DFT results

Crystal & Space group & Method & Heat of formation [eV/atom] \\
\hline
cubic Mg₄SnSiO₈ & No. 216 & PBEsol & -2.54 \\